Simulation summary

compound, symmetry, case, functional, remark, CBM effective mass [m_e]
ZrSnS2Se2, P3m1, +2% uniaxial strain along [1-100], LDA (VWN), doubtful, 0.41
LiCO2, P21/c, -, PBEsol, -, 2.60
Zn4S3Se, P3m1, -1% uniaxial strain along [11-20], PBEsol, -, 0.15
Ga2Al2BP5, R3m, -3% uniaxial strain along [11-20], PBE, -, 0.24
A-type yttrium sesquioxide, "P-3m1, no. 164", "+1% biaxial strain in the (0001) plane, other dimensions held", PBEsol, -, 0.79
gallium aluminum arsenide GaAl3As4, "Cm, no. 8", +3% shear strain between [001] and [010], PBE, -, 0.13
mercury zirconium tantalum oxide HgZrTa2O8, "Cm, no. 8", -, PBE, -, 0.78
α-anhydrous magnesium sulfate, -, -, LAK, -, 0.48
GeSnO2, P4mm, on the lattice of CdSnO2, LDA+U, -, 0.47
CsLaNb2O7, P4/mmm, -2% uniaxial strain along [100], r²SCAN, -, 0.55
arsenic, -, "isolated sheet, +3% uniaxial strain in its plane, at right angles to a shortest lattice vector, other dimensions held", PBEsol, -, 0.05
SnSi7C8, "Cm, no. 8", -4.5% uniaxial strain along [001], PBE, -, 0.37
LuYSe2F2, "R-3m, no. 166", "+1.6% biaxial strain in the (0001) plane, other dimensions held", PBEsol, -, 0.53
yttrium aluminum nitride YAlN2, "P3m1, no. 156", -, WC, -, 0.29
B3 aluminum monophosphide, -, -, PBE, -, 0.32
Ge7Si5, "Cm, no. 8", -, GLLB-SC, doubtful, 0.28